crystal & space group & case & method & remark & result \\
\hline
amorphous ternary oxide containing gallium and zinc in a mole ratio of 1 to 2 & - & O atom (bonded to 4 Zn; 3.62 Å from the defect) at interstitial H (charge -1; as H on metal; nearest metals Zn at 1.6 Å, Zn at 1.7 Å, Zn at 2.9 Å, Ga at 3.0 Å and Zn at 3.2 Å) & HSE06 on r2SCAN geometries & such values missed their lab check; a learned potential made the glass; usually not the lowest form at this charge & quadrupole coupling C_Q of ¹⁷O 1.54 MHz \\
CF4/h-BN (freestanding monolayer) & - & non-dissociative adsorption, θ = 0.74 nm⁻² & rev-vdW-DF2//r2SCAN+rVV10 & not checked against measurements & adsorption energy (negative if bound) -0.16 eV \\
Hf0.5Zr0.5O2 (polar orthorhombic, Pca2_1) co-doped with Y on 3.12% and Ga on 3.12% of cation sites, with charge-compensating vacancies on 1.56% of the O sublattice & - & fully relaxed Hf15Zr15YGaO63 supercell, one special quasi-random structure & DFT-r2SCAN & - & mean static permittivity (at fixed strain) 24.3; static permittivity along the long axis a (at fixed strain) 20.7; static permittivity along b (at fixed strain) 25.5; static permittivity along the polar axis c (at fixed strain) 26.8 \\
ferroelectric LiNbO3 & R3c & Mo on Li's site & DFT-r2SCAN & - & distance from the Mo atom to its nearest neighbour, O (charge +2) 2.06 Å; displacement of the Mo atom from the lattice site (charge +2) 0.13 Å; distance from the Mo atom to its nearest neighbour, O (charge +1) 2.09 Å; displacement of the Mo atom from the lattice site (charge +1) 0.32 Å; distance from the Mo atom to its nearest neighbour, O (charge -1) 2.12 Å; displacement of the Mo atom from the lattice site (charge -1) 0.38 Å \\
amorphous SiO2 with a surface OH density of 4.1 nm⁻² & - & Hf atom (bonded to 4 F, and to 2 O of the surface) of intact adsorbed HfF4, surface coverage 0.69 nm⁻² & r2SCAN ΔSCF on r2SCAN+rVV10 geometries & not checked against measurements; one small patch, and a learned potential made the glass; the surface is metastable, as it has a lower form; less sure for a transition metal in a compound & core-level Hf 4f7/2 binding-energy shift (relative to Hf bonded to 4 F in gaseous HfF4) -1.94 eV; initial-state part of the Hf 4f7/2 shift (relative to Hf bonded to 4 F in gaseous HfF4) -0.87 eV; final-state (screening) part of the Hf 4f7/2 shift (relative to Hf bonded to 4 F in gaseous HfF4) -1.07 eV \\
indium gallium zinc oxide (ZnInGaO4) & R3m & Rh dopant on an In site (Rh_In) & DD-RSH-CAM & less sure for a partly filled d or f shell; the host's gap may be too wide & transition level above valence band (+2/+1) 0.91 eV; transition level below conduction band (+2/+1) 3.56 eV; transition level above valence band (+1/0) 2.00 eV; transition level below conduction band (+1/0) 2.47 eV \\
Y-doped antipolar orthorhombic Pbca ZrO2 with 6.25% Y on the cation sites and 1.56% charge-compensating O vacancies on the O sites & - & film constrained in plane to the (111) net of the polar phase, biaxially strained by -1%, own lowest-energy orientation, alloy modeled by one Zr30Y2O63 SQS & HSE06 on r2SCAN+rVV10 geometries & not checked against measurements & highest filled level relative to the polar Pca21 film's (aligned at the anions) -0.10 eV; lowest empty level relative to the polar Pca21 film's (aligned at the anions) -0.05 eV \\
gas-phase reaction V(NtBu)Cl3 → V(NtBu)Cl2 + Cl & - & - & CCSD(T)//PBE0-D3(BJ) & - & bond dissociation enthalpy at 298 K 342.7 kJ/mol \\
an isolated pair of neutral Ca and Pb atoms & - & lowest electronic state found, spin-unrestricted & scalar-relativistic r2SCAN & - & expectation value of S² (0.7 Å apart) 6.01; expectation value of S² (0.8 Å apart) 6.01; expectation value of S² (0.9 Å apart) 2.01; expectation value of S² (1 Å apart) 2.01; expectation value of S² (1.1 Å apart) 0.00; expectation value of S² (1.2 Å apart) 0.00 \\
cleavage of the Si–Si bond in the Si cluster model Si(SiH3)3-SiH3 by aqueous HF2⁻ & - & explicit solvation by 3 further H2O, 1 mol dm⁻³ etchant, by an associative mechanism & ωB97M-V/SMD//B3LYP-D4 & this method missed its lab check & Gibbs energy of the reactant complex relative to the separated reactants (25 °C) 30.9 kJ/mol; Gibbs energy of the first transition state relative to the separated reactants (Si-F forms and 2 H transfers, 25 °C) 73.8 kJ/mol; Gibbs energy of the intermediate relative to the separated reactants (adduct, 25 °C) 70.9 kJ/mol; Gibbs energy of the second transition state relative to the separated reactants (Si-Si breaks and H transfer, 25 °C) 129.9 kJ/mol; Gibbs energy of the product complex relative to the separated reactants (25 °C) -34.6 kJ/mol \\
Lu3Cu4Si4 & Immm & crystal structure from r²SCAN, cell edges a, b, c in order of increasing length & PBEsol + Boltzmann transport with a constant relaxation time & the same calculation in r2SCAN missed its lab check on Hall coefficients for a constant mean free path; a component's sign depends on the scattering that is assumed; so anisotropic that a polycrystal's value can lie far from the mean & ordinary weak-field Hall coefficient at 295 K (negative if electron-like) (field along a) 6.73 ×10⁻¹⁰ m³/C; ordinary weak-field Hall coefficient at 295 K (negative if electron-like) (field along b) -1.89 ×10⁻¹⁰ m³/C; ordinary weak-field Hall coefficient at 295 K (negative if electron-like) (field along c) 9.68 ×10⁻¹⁰ m³/C; ordinary weak-field Hall coefficient at 295 K (negative if electron-like) (averaged over directions) 4.84 ×10⁻¹⁰ m³/C \\
4H-silicon carbide & - & Ir in an interstitial position (Ir_i), M_tot = 0 μ_B at q = +3, M_tot = 1 μ_B at q = +2 & HSE06 + one-dimensional multiphonon theory & one charge is never the lowest (negative U); the carrier changes its orbital on the way; the repulsion is overstated; such values missed their lab check badly, and real capture can be far faster & direct multiphonon capture cross-section at 300 K (hole capture at charge +2) 1.2e-22 cm²; direct multiphonon capture cross-section at 150 K (hole capture at charge +2) 1.7e-24 cm²; direct multiphonon capture cross-section at 450 K (hole capture at charge +2) 1.4e-21 cm²; direct multiphonon capture coefficient at 300 K (hole capture at charge +2) 1.1e-15 cm³/s; activation energy of the capture cross-section near 300 K (hole capture at charge +2) 0.16 eV \\
one N atom replacing one O atom in amorphous In-Zn oxide (In:Zn atomic ratio 5:1) & - & EF at CBM, vs. ½N2 and ½O2, original O-site coordination: 1 Zn (1.93 Å) + 2 In (2.10, 2.14 Å) & HISS & a learned potential made the glass; not checked against measurements, and a related check on crystals missed; a single hole may be bound too weakly; one site in one model & formation energy (charge 0) 4.58 eV \\
gaseous ZnMe(vinyl) & - & name: methyl(vinyl)zinc & ωB97X-D3(BJ) & - & shortest Zn-C distance (center to ligand) 1.930 Å; longest Zn-C distance (center to ligand) 1.939 Å; C-Zn-C angle 179 degrees \\
Be-doped InAs (F-43m, 2.8×10²⁰ cm⁻³, 1.56% of In sites substituted) & - & periodic dopant array, charge state q = 0, cell fixed to the undoped r2SCAN+rVV10 lattice, no SOC & TASK on r2SCAN geometries & not checked against measurements & Fermi level below the valence band edge (undoped host with as many holes in rigid bands) 0.119 eV; density of states at the Fermi level (undoped host with as many holes in rigid bands) 3.6e+21 per eV per cm³ \\
Hf(NMe2)4 adsorbed on bare Ge(100), with buckled dimers (p(2×2)) & - & non-dissociative adsorption, θ = 0.78 nm⁻² & r2SCAN+rVV10 & this method missed its lab check & adsorption energy (negative if bound) -2.94 eV \\
reaction chd* → cyclo[CH2CHCHCHCHCH]* + H* on Si-terminated tetragonal WSi2(112) & - & chd: 1,3-cyclohexadiene & harmonic transition-state theory on rev-vdW-DF2 & this method missed its lab check on barriers & log10 of the forward rate constant in s⁻¹ (200 °C) 0.7; log10 of the forward rate constant in s⁻¹ (300 °C) 3.0; log10 of the forward rate constant in s⁻¹ (400 °C) 4.7; log10 of the backward rate constant in s⁻¹ (300 °C, per site at unit coverages) 2.7; log10 of the reaction probability per collision from the gas (300 °C) 0.0 \\
electron-induced heterolytic cleavage MoO2F → MoOF⁺ + O⁻ in the gas phase & - & - & r2SCAN-D4//ωB97X-D3(BJ) & not checked against measurements & thermochemical threshold energy at 0 K 13.61 eV \\
gaseous CrO2I2 & - & name: diiododioxochromium & ωB97M-V//ωB97X-D3(BJ) & - & Cr 3d share of the extra electron's orbital in the relaxed anion 60 %; I 5p share of the extra electron's orbital in the relaxed anion 20 %; O 2p share of the extra electron's orbital in the relaxed anion 16 %; share of the extra electron's orbital in the relaxed anion that lies outside the free atoms' occupied shells 4 %; root-mean-square radius of the extra electron's orbital in the relaxed anion 1.6 Å \\
clean Ir(111) & - & Mo atom (in C4MoO4; bonded to 4 C, and to 3 Ir of the surface) of reacted Mo(CO)6 (split into C4MoO4 (on Ir) and 2 × CO (on Ir)), surface coverage 0.98 nm⁻² & PBEsol ΔSCF on r2SCAN+rVV10 geometries & not checked against measurements; other products may be lower; less sure for a transition metal in a compound & core-level Mo 3d5/2 binding-energy shift (relative to Mo bonded to 6 C in gaseous hexacarbonylmolybdenum, after adding the adsorbate-free surface's work function) -1.66 eV \\
bare Ru(0001) & - & MoCl5 adsorbed on a full inhibitor layer of ethanol (bound by EtOH → C2H5O* + ½ H2; 5.7 per nm²), 1.57 nm² cell & r2SCAN+rVV10 & not checked against measurements; it binds more strongly between the inhibitors; the adsorbed precursor is ionized, so this holds only at about one per cell & molecular adsorption energy (negative if bound) -1.75 eV \\
gaseous MoF3⁺ & - & triplet, cation of: molybdenum trifluoride & B2GP-PLYP-D3(BJ)//ωB97X-D3(BJ) & the singlet is spin-contaminated, so the true gap is probably about twice this & electronic energy of the singlet relative to the triplet 0.33 eV \\
amorphous Si3N4 surface with 4.3 NH2 nm⁻² and 4.3 NH nm⁻² & - & reaction N-H* + HfCpCl3 → N-Hf(C5H5)Cl2* + HCl (HfCpCl3 = trichloro(cyclopentadienyl)hafnium), 1.16 nm² supercell, gas pressure 10 Pa & transition-state theory on r2SCAN+rVV10 & this method missed its lab check on sticking probabilities; its edge-sharing tetrahedra may be unusually reactive; one patch of a glass that a learned potential made; the adsorbed by-product has given its proton to another atom; the slab has a lower form & log10 of the reverse rate constant in s⁻¹ (250 °C) 11.2 \\
surface reaction CNH(a) → CN(a) + H(a) on the Si termination of TiSi(210) (unit cell axes b < c < a) & - & - & r2SCAN+rVV10//rev-vdW-DF2 & not checked against measurements & reaction energy (each species adsorbed separately) -0.06 eV \\